Simulation summary

Q: What does harmonic transition-state theory on RPBE//rev-vdW-DF2 give for the reaction HCHO* → HCO* + H* on Mo(110) precovered with 12.5 CO per nm² (1.12 nm² cell) (remark: the barrier may be too high, as the path starts above the reactants' lowest state; any barrier to entering the layer is left out)?
A: The log10 of the reaction probability per collision from the gas (300 °C, if the layer doesn't block it) is -15.3.

Q: What does harmonic transition-state theory on r2SCAN+rVV10//rev-vdW-DF2 give for the reaction Ru(hfac)2(CO)2* → Ru(hfac)2(CO)* + CO* on Ru(0001) precovered with 13.2 Al per nm² (1.59 nm² cell, hfac: hexafluoroacetylacetonate) (remark: the same calculation in rev-vdW-DF2 missed its lab check on clean surfaces' barriers; the surface itself rearranges; the search may have missed a lower arrangement of the layer; may be too fast, as any rise to the separated fragments isn't counted)?
A: The log10 of the reaction probability per collision from the gas (300 °C) is 0.0.

Task: estimate the harmonic transition-state theory on RPBE//rev-vdW-DF2 result for the reaction Rh(hfac)(CO)2* → Rh(hfac)(CO)* + CO* on Rh(111) precovered with 23.5 B per nm² (1.57 nm² cell, hfac: hexafluoroacetylacetonate) (remark: the layer has a lower arrangement that the search missed; the barrier may be too high, as the path starts above the reactants' lowest state; the surface itself rearranges; the search may have missed a lower arrangement of the layer; may be too fast, as any rise to the separated fragments isn't counted).
Answer: log10 of the reaction probability per collision from the gas (300 °C) -4.8